Calculated properties

[rev-vdW-DF2] SiHOH on Ru/Si-terminated RuSi(110) (CsCl prototype): shortest Si–Ru bond length between adsorbate and surface = 2.26 Å, minimum Si-Si bond length between adsorbate and surface = 2.73 Å, shortest H–Ru bond length between adsorbate and surface = 1.69 Å, oxygen–hydrogen bond length in the adsorbate = 0.97 Å, oxygen–silicon bond length in the adsorbate = 1.64 Å, silicon–hydrogen bond length in the adsorbate = 1.83 Å
[rev-vdW-DF2] SiH3SiH2 adsorbed on Ru(0001) precovered with 2.5 acac per nm², 1.59 nm² cell, acac: acetylacetonate (remark: an adsorbate has partly split): shortest Si–Ru bond length between adsorbate and surface = 2.33 Å, shortest H–Ru bond length between adsorbate and surface = 1.68 Å, longest intra-adsorbate Si-H bond length = 1.85 Å, silicon–silicon bond length in the adsorbate = 2.83 Å